DFT results

crystal	space group	theory	remark	result
Cd3Zn13O2S14	P-4m2	r2SCAN meta-GGA	-	shear modulus of elasticity 31 GPa; modulus of elasticity 82 GPa
cubic V3Si(100)/cubic CaO(100) interface	-	r2SCAN+rVV10	this method failed a lab check: work of separation	work of separation (WoS) 1.68 J/m^2
orthorhombic NdGaO3(001) with an orthorhombic YAlO3(001) overlayer, fit 2	-	r2SCAN+rVV10 with HSE06 band edges	4f levels left out	valence band offset Ev(YAlO3) − Ev(NdGaO3) 0.0170 eV; conduction band offset Ec(YAlO3) − Ec(NdGaO3) 1.70 eV
GaSb0.9375As0.0625/AlAs heterostructure, strained to In0.9625Ga0.0375P (001)	-	HSE06 with spin–orbit coupling	-	conduction band offset Ec(AlAs) − Ec(GaAs0.0625Sb0.9375) -0.283 eV; valence band offset Ev(GaAs0.0625Sb0.9375) − Ev(AlAs) 1.28 eV; calculated band gap of GaSb0.9375As0.0625 0.671 eV; calculated band gap of AlAs 1.67 eV